DFT results

* NaNi4Sb12 (space group Im-3): DFT (r2SCAN) mean density of states in a window of roughly ±0.4 eV centred on E_F 0.516 states/eV per atom
* Ti8CN3 (space group P2/m), +4.5% uniaxial strain along [010]: DFT-PBE mean density of states in a window of roughly ±0.4 eV centred on E_F 0.598 states/eV per atom
* C14 YMg2: DFT-PBEsol mean density of states in a window of roughly ±0.4 eV centred on E_F 1.112 states/eV per atom
* Al4HfZrC5 (space group R3m), +2.4% biaxial strain in the (0001) plane, other dimensions held: rSCAN mean density of states in a window of roughly ±0.4 eV centred on E_F 0.140 states/eV per atom
* Au2Pd2SnSb (space group Pmm2): DFT-PBEsol mean density of states in a window of roughly ±0.4 eV centred on E_F 0.466 states/eV per atom
* TiV4Si3 (space group I4/mcm): rVV10 mean density of states in a window of roughly ±0.4 eV centred on E_F 0.833 states/eV per atom
* SnSi7C4Ge4 (space group P3m1): GFN1-xTB (tight binding) mean density of states in a window of roughly ±0.4 eV centred on E_F 0.171 states/eV per atom, c11 152.9 GPa, c12 66.77 GPa, c13 20.01 GPa, c33 122.1 GPa, c44 -51.32 GPa
* MgCu4O5 (space group P6_3mc): DFT-PBEsol (remark: doubtful) mean density of states in a window of roughly ±0.4 eV centred on E_F 0.919 states/eV per atom, spin polarisation near the Fermi level -1.25 %
* TaMoPt4Si6 (space group Pm): DFT (LDA) mean density of states in a window of roughly ±0.4 eV centred on E_F 0.235 states/eV per atom
* Al8C3Sn3 (space group C2/m): DFT (LDA) (remark: doubtful) mean density of states in a window of roughly ±0.4 eV centred on E_F 0.255 states/eV per atom
* Cu2ZnSnSe4 (space group Amm2): DFT-PBE mean density of states in a window of roughly ±0.4 eV centred on E_F 0.275 states/eV per atom, energy relative to the I-42m ordering 27.52 meV/atom
* Cr2AgTe4 (space group Fd-3m), under biaxial strain of +1% in the (001) plane, other dimensions fixed: vdW-DF-cx mean density of states in a window of roughly ±0.4 eV centred on E_F 0.330 states/eV per atom, spin polarisation near the Fermi level 36.70 %, highest spin magnetic moment among all atomic sites 2.942 μ_B